First-principles data

MnIr$_5$ [Cmmm, No. 65]
functional: DFT-r2SCAN
remark: metallic, and in good metals electrons carry most of the heat
electronic thermal conductivity at 300 K from the Wiedemann–Franz law (PBEsol): 67 W/m·K
ratio of bulk to shear moduli (K/G): 1.58
speed of longitudinal sound waves: 5.31 km s⁻¹
transverse acoustic velocity: 3.11 km s⁻¹
average elastic wave velocity v$_m$: 3.45 km s⁻¹
θ$_D$: 426 K
κ$_{min}$: 1.1 W/m·K

Ca2Zn3Al [Cm]
functional: DFT-r2SCAN
remark: metallic, and in good metals electrons carry most of the heat
electronic contribution to the thermal conductivity at 300 K (Wiedemann–Franz law): 33 W/m·K
ratio of bulk to shear moduli (K/G): 1.54
speed of longitudinal sound waves: 4.91 km s⁻¹
transverse acoustic velocity: 2.89 km s⁻¹
average elastic wave velocity v$_m$: 3.21 km s⁻¹
θ$_D$: 345 K
κ$_{min}$: 0.78 W/m·K

Zr$_6$AlO [R$\bar{3}$, No. 148]
functional: DFT-r2SCAN
remark: metallic, and in good metals electrons carry most of the heat
electronic contribution to the thermal conductivity at 300 K (Wiedemann–Franz law): 6.9 W/m·K
ratio of bulk to shear moduli (K/G): 2.60
speed of longitudinal sound waves: 5.27 km s⁻¹
transverse acoustic velocity: 2.66 km s⁻¹
average elastic wave velocity v$_m$: 2.98 km s⁻¹
θ$_D$: 328 K
κ$_{min}$: 0.80 W/m·K

Ta3SiC [Cmcm]
functional: DFT-r2SCAN
remark: metallic, and in good metals electrons carry most of the heat
electronic thermal conductivity at 300 K from the Wiedemann–Franz law (PBEsol): 21 W/m·K
ratio of bulk to shear moduli (K/G): 1.92
speed of longitudinal sound waves: 5.63 km s⁻¹
transverse acoustic velocity: 3.13 km s⁻¹
average elastic wave velocity v$_m$: 3.48 km s⁻¹
θ$_D$: 428 K
κ$_{min}$: 1.1 W/m·K

ScZrRh$_2$ [P4/mmm, No. 123]
functional: DFT-r2SCAN
remark: metallic, and in good metals electrons carry most of the heat
electronic contribution to the thermal conductivity at 300 K (Wiedemann–Franz law): 35 W/m·K
ratio of bulk to shear moduli (K/G): 6.88
speed of longitudinal sound waves: 4.84 km s⁻¹
transverse acoustic velocity: 1.69 km s⁻¹
average elastic wave velocity v$_m$: 1.92 km s⁻¹
θ$_D$: 221 K
κ$_{min}$: 0.69 W/m·K

Nb$_4$GaC$_2$ [R$\bar{3}$m, No. 166]
functional: DFT-r2SCAN
remark: metallic, and in good metals electrons carry most of the heat
electronic contribution to the thermal conductivity at 300 K (Wiedemann–Franz law): 28 W/m·K
ratio of bulk to shear moduli (K/G): 2.10
speed of longitudinal sound waves: 6.53 km s⁻¹
transverse acoustic velocity: 3.52 km s⁻¹
average elastic wave velocity v$_m$: 3.93 km s⁻¹
θ$_D$: 481 K
κ$_{min}$: 1.3 W/m·K

HfAl$_7$ [Fm$\bar{3}$m, No. 225]
functional: DFT-r2SCAN
remark: metallic, and in good metals electrons carry most of the heat
electronic contribution to the thermal conductivity at 300 K (Wiedemann–Franz law): 49 W/m·K
ratio of bulk to shear moduli (K/G): 2.72
speed of longitudinal sound waves: 5.70 km s⁻¹
transverse acoustic velocity: 2.83 km s⁻¹
average elastic wave velocity v$_m$: 3.18 km s⁻¹
θ$_D$: 371 K
κ$_{min}$: 0.97 W/m·K

AlB2-type yttrium diboride
functional: DFT-r2SCAN
remark: metallic, and in good metals electrons carry most of the heat
electronic contribution to the thermal conductivity at 300 K (Wiedemann–Franz law): 50 W/m·K
ratio of bulk to shear moduli (K/G): 1.06
speed of longitudinal sound waves: 8.66 km s⁻¹
transverse acoustic velocity: 5.59 km s⁻¹
average elastic wave velocity v$_m$: 6.14 km s⁻¹
θ$_D$: 795 K
κ$_{min}$: 2.1 W/m·K

Pd5Se4 [P21/c]
functional: DFT-r2SCAN
remark: metallic, and in good metals electrons carry most of the heat
electronic thermal conductivity at 300 K from the Wiedemann–Franz law (PBEsol): 19 W/m·K
ratio of bulk to shear moduli (K/G): 3.71
speed of longitudinal sound waves: 4.24 km s⁻¹
transverse acoustic velocity: 1.89 km s⁻¹
average elastic wave velocity v$_m$: 2.13 km s⁻¹
θ$_D$: 239 K
κ$_{min}$: 0.63 W/m·K

SrCuSn$_2$ [Cmcm, No. 63]
functional: DFT-r2SCAN
remark: metallic, and in good metals electrons carry most of the heat
electronic contribution to the thermal conductivity at 300 K (Wiedemann–Franz law): 31 W/m·K
ratio of bulk to shear moduli (K/G): 1.89
speed of longitudinal sound waves: 3.84 km s⁻¹
transverse acoustic velocity: 2.14 km s⁻¹
average elastic wave velocity v$_m$: 2.38 km s⁻¹
θ$_D$: 241 K
κ$_{min}$: 0.52 W/m·K

CaGa [Cmcm, No. 63]
functional: DFT-r2SCAN
remark: metallic, and in good metals electrons carry most of the heat
electronic contribution to the thermal conductivity at 300 K (Wiedemann–Franz law): 17 W/m·K
ratio of bulk to shear moduli (K/G): 1.41
speed of longitudinal sound waves: 4.61 km s⁻¹
transverse acoustic velocity: 2.78 km s⁻¹
average elastic wave velocity v$_m$: 3.07 km s⁻¹
θ$_D$: 310 K
κ$_{min}$: 0.65 W/m·K

TiWB2 [Amm2]
functional: DFT-r2SCAN
remark: metallic, and in good metals electrons carry most of the heat
electronic contribution to the thermal conductivity at 300 K (Wiedemann–Franz law): 59 W/m·K
ratio of bulk to shear moduli (K/G): 1.23
speed of longitudinal sound waves: 7.73 km s⁻¹
transverse acoustic velocity: 4.83 km s⁻¹
average elastic wave velocity v$_m$: 5.32 km s⁻¹
θ$_D$: 729 K
κ$_{min}$: 2.1 W/m·K

Sc$_4$RuAg$_3$ [P4/mmm, No. 123]
functional: DFT-r2SCAN
remark: metallic, and in good metals electrons carry most of the heat
electronic contribution to the thermal conductivity at 300 K (Wiedemann–Franz law): 39 W/m·K
ratio of bulk to shear moduli (K/G): 2.61
speed of longitudinal sound waves: 4.78 km s⁻¹
transverse acoustic velocity: 2.41 km s⁻¹
average elastic wave velocity v$_m$: 2.70 km s⁻¹
θ$_D$: 301 K
κ$_{min}$: 0.75 W/m·K

GaZr$_6$N$_4$ [Cmcm, No. 63]
functional: DFT-r2SCAN
remark: metallic, and in good metals electrons carry most of the heat
electronic contribution to the thermal conductivity at 300 K (Wiedemann–Franz law): 12 W/m·K
ratio of bulk to shear moduli (K/G): 1.83
speed of longitudinal sound waves: 6.87 km s⁻¹
transverse acoustic velocity: 3.87 km s⁻¹
average elastic wave velocity v$_m$: 4.30 km s⁻¹
θ$_D$: 528 K
κ$_{min}$: 1.4 W/m·K

TaNb$_2$B$_4$ [Immm, No. 71]
functional: DFT-r2SCAN
remark: metallic, and in good metals electrons carry most of the heat
electronic contribution to the thermal conductivity at 300 K (Wiedemann–Franz law): 74 W/m·K
ratio of bulk to shear moduli (K/G): 1.34
speed of longitudinal sound waves: 7.88 km s⁻¹
transverse acoustic velocity: 4.82 km s⁻¹
average elastic wave velocity v$_m$: 5.32 km s⁻¹
θ$_D$: 726 K
κ$_{min}$: 2.0 W/m·K

GeSbTe$_3$ [R3m, No. 160]
functional: r2SCAN+rVV10
remark: metallic, and in good metals electrons carry most of the heat
electronic part of the thermal conductivity (WF law, r2SCAN, 300 K): 14 W/m·K
ratio of bulk to shear moduli (K/G): 3.06
speed of longitudinal sound waves: 2.73 km s⁻¹
transverse acoustic velocity: 1.30 km s⁻¹
average elastic wave velocity v$_m$: 1.46 km s⁻¹
θ$_D$: 140 K
κ$_{min}$: 0.31 W/m·K

Sc$_5$Si$_3$ [P6$_3$/mcm, No. 193]
functional: DFT-r2SCAN
remark: metallic, and in good metals electrons carry most of the heat
electronic contribution to the thermal conductivity at 300 K (Wiedemann–Franz law): 7.9 W/m·K
ratio of bulk to shear moduli (K/G): 1.21
speed of longitudinal sound waves: 7.72 km s⁻¹
transverse acoustic velocity: 4.85 km s⁻¹
average elastic wave velocity v$_m$: 5.34 km s⁻¹
θ$_D$: 589 K
κ$_{min}$: 1.3 W/m·K

CaLa$_3$Mg$_2$ [P4/mmm, No. 123]
functional: DFT-r2SCAN
remark: metallic, and in good metals electrons carry most of the heat
electronic thermal conductivity at 300 K from the Wiedemann–Franz law (PBEsol): 13 W/m·K
ratio of bulk to shear moduli (K/G): 1.53
speed of longitudinal sound waves: 3.59 km s⁻¹
transverse acoustic velocity: 2.12 km s⁻¹
average elastic wave velocity v$_m$: 2.35 km s⁻¹
θ$_D$: 215 K
κ$_{min}$: 0.41 W/m·K

Hf$_2$MoPd [Fm$\bar{3}$m, No. 225]
functional: DFT-r2SCAN
remark: metallic, and in good metals electrons carry most of the heat
electronic contribution to the thermal conductivity at 300 K (Wiedemann–Franz law): 66 W/m·K
ratio of bulk to shear moduli (K/G): 2.21
speed of longitudinal sound waves: 4.58 km s⁻¹
transverse acoustic velocity: 2.43 km s⁻¹
average elastic wave velocity v$_m$: 2.72 km s⁻¹
θ$_D$: 310 K
κ$_{min}$: 0.77 W/m·K

As1 Cu1 Ga1 Pd4 [P4/mmm]
functional: DFT-r2SCAN
remark: metallic, and in good metals electrons carry most of the heat
electronic thermal conductivity at 300 K from the Wiedemann–Franz law (PBEsol): 44 W/m·K
ratio of bulk to shear moduli (K/G): 3.93
speed of longitudinal sound waves: 4.61 km s⁻¹
transverse acoustic velocity: 2.01 km s⁻¹
average elastic wave velocity v$_m$: 2.27 km s⁻¹
θ$_D$: 274 K
κ$_{min}$: 0.79 W/m·K

YCu$_2$P$_2$ [P$\bar{3}$m1, No. 164]
functional: DFT-r2SCAN
remark: metallic, and in good metals electrons carry most of the heat
electronic contribution to the thermal conductivity at 300 K (Wiedemann–Franz law): 50 W/m·K
ratio of bulk to shear moduli (K/G): 2.36
speed of longitudinal sound waves: 5.62 km s⁻¹
transverse acoustic velocity: 2.92 km s⁻¹
average elastic wave velocity v$_m$: 3.27 km s⁻¹
θ$_D$: 380 K
κ$_{min}$: 0.97 W/m·K

Ti$_3$B$_4$ [Immm, No. 71]
functional: DFT-r2SCAN
remark: metallic, and in good metals electrons carry most of the heat
electronic contribution to the thermal conductivity at 300 K (Wiedemann–Franz law): 56 W/m·K
ratio of bulk to shear moduli (K/G): 1.03
speed of longitudinal sound waves: 10.8 km s⁻¹
transverse acoustic velocity: 7.03 km s⁻¹
average elastic wave velocity v$_m$: 7.71 km s⁻¹
θ$_D$: 1077 K
κ$_{min}$: 3.0 W/m·K

Sr$_{10}$Si$_{10}$O [Immm, No. 71]
functional: DFT-r2SCAN
remark: metallic, and in good metals electrons carry most of the heat
electronic contribution to the thermal conductivity at 300 K (Wiedemann–Franz law): 1.9 W/m·K
ratio of bulk to shear moduli (K/G): 1.37
speed of longitudinal sound waves: 5.25 km s⁻¹
transverse acoustic velocity: 3.19 km s⁻¹
average elastic wave velocity v$_m$: 3.52 km s⁻¹
θ$_D$: 352 K
κ$_{min}$: 0.73 W/m·K

Ta$_2$MoZn [P4/mmm, No. 123]
functional: DFT-r2SCAN
remark: metallic, and in good metals electrons carry most of the heat
electronic contribution to the thermal conductivity at 300 K (Wiedemann–Franz law): 42 W/m·K
ratio of bulk to shear moduli (K/G): 2.07
speed of longitudinal sound waves: 4.97 km s⁻¹
transverse acoustic velocity: 2.70 km s⁻¹
average elastic wave velocity v$_m$: 3.01 km s⁻¹
θ$_D$: 353 K
κ$_{min}$: 0.90 W/m·K